First-principles data

Calculations on the reaction Si-O + HF → Si-F + H-O of one molecule with one Si-O bond in glassy SiO₂ (avg. over 3 typical bond sites) with rev-vdW-DF2 on r2SCAN+rVV10 geometries (remark: the same calculation in r2SCAN+rVV10 missed its lab check on reaction energies; a learned potential made the glass) yield a reaction energy (from the free gas and the empty glass, negative if favourable) of 0.28 eV.
Calculations on loss of a C atom from COH* to the Si-terminated CoSi₂(111) surface, leaving OH* + C* with r2SCAN+rVV10//rev-vdW-DF2 (remark: not checked against measurements; the surface itself rearranges) yield a reaction energy (each species adsorbed separately) of -0.15 eV.
With r2SCAN+rVV10//rev-vdW-DF2, we obtain for CF₂CCHC(CF₂)O(ads) → CFCCHC(CF₂)O(ads) + F(ads) on Al-terminated θ-phase CuAl₂(001) (remark: not checked against measurements) a reaction energy (each species adsorbed separately) of -2.09 eV.
Calculations on the Mo(C₂H₄)F₅* fragmentation step giving MoF₅* + C₂H₄* on an Mo(110) slab with r2SCAN+rVV10//rev-vdW-DF2 (remark: this method puts whole depositions too far uphill) yield a reaction energy (each species adsorbed separately) of -1.48 eV.
Calculations on the reaction Mo(OH)* → Mo* + OH* on Mo/Si-terminated tetragonal MoSi2(110) with optB88-vdW//rev-vdW-DF2 (remark: this method puts whole depositions too far uphill) yield a reaction energy (each species adsorbed separately) of 0.63 eV.
With RPBE//rev-vdW-DF2, we obtain for the H-elimination step cyclo[CCCHCHCH]* → cyclo[CCCCHCH]* + H* on an IrAl(110) slab with Al/Ir termination (remark: not checked against measurements) a reaction energy (each species adsorbed separately) of 1.49 eV.
Calculations on the reaction SiH3(NSi2H6) → SiH3* + NSi2H6* on Cu(111) (clean surface) (cell footprint 0.88 nm²) with RPBE//r2SCAN+rVV10 (remark: not checked against measurements) yield a reaction energy (from the separated reactants to the adsorbed products) of 1.37 eV.
With rev-vdW-DF2, we obtain for the surface reaction SiH₃N(CH₃)₂(ad) → N(CH₃)₂(ad) + SiH₃(ad) on Si-terminated TiSi₂(021) (C49 phase, axis order a < c < b) (remark: not checked against measurements; the surface itself rearranges) a reaction energy (each species adsorbed separately) of -0.63 eV.
Calculations on the MoCl₄ + SiI₃ → MoCl₃ + SiClI₃ reaction with all species adsorbed on Si-terminated Mo₃Si(110) with RPBE//rev-vdW-DF2 (remark: this method puts whole depositions too far uphill) yield a reaction energy (each species adsorbed separately) of -0.10 eV.
With r2SCAN+rVV10//rev-vdW-DF2, we obtain for the reaction CH2C(CH)O* → CH2C(C)O* + H* on Ru(0001) (remark: not checked against measurements) a reaction energy (each species adsorbed separately) of -0.33 eV.
With r2SCAN+rVV10//rev-vdW-DF2, we obtain for dissociation of adsorbed NHNH into 2 adsorbed NH on the N/Ti-terminated TiN(100) surface (remark: not checked against measurements) a reaction energy (each species adsorbed separately) of -0.27 eV.
With optB88-vdW//r2SCAN+rVV10, we obtain for the reaction O-H* + HfI4 → O-HfI3* + HI at a full inhibitor layer of butanethiol (bound by BuSH + OH* → C4H9S* + H2O; 3.3 per nm²), less one molecule per cell, on amorphous HfO₂ surface bearing 6.7 OH groups per nm² (cell footprint 1.19 nm²) (remark: not checked against measurements; one patch of a glass that a learned potential made; the separated products may be too high) a reaction energy (from the separated reactants to the separated products) of -0.62 eV.
Calculations on the elementary step COH* → OH* + C* on the silicon-terminated (011) surface of PtSi (indexed with b < a < c) with r2SCAN+rVV10//rev-vdW-DF2 (remark: not checked against measurements; the surface itself rearranges) yield a reaction energy (each species adsorbed separately) of -0.86 eV.
With r2SCAN+rVV10//rev-vdW-DF2, we obtain for the reaction SiF* → F* + Si* on Co/Si-terminated CoSi(100) (remark: not checked against measurements; the slab's lower magnetic state isn't used) a reaction energy (each species adsorbed separately) of 0.15 eV.
With r2SCAN+rVV10//rev-vdW-DF2, we obtain for the reaction SiH2Cl* → SiHCl* + H* on W(110) (remark: not checked against measurements) a reaction energy (each species adsorbed separately) of -0.49 eV.
With optB88-vdW//rev-vdW-DF2, we obtain for loss of one H atom from adsorbed RuH₂(PF₃)₂ to the surface, forming RuH(PF₃)₂* and H*, on Al-terminated RuAl(100) (remark: this method puts whole depositions too far uphill) a reaction energy (each species adsorbed separately) of 0.54 eV.